- CdBaH2O2F2 [Pm]: r2SCAN meta-GGA (remark: doubtful) hole mass (harmonic mean over directions) 4.349 m_e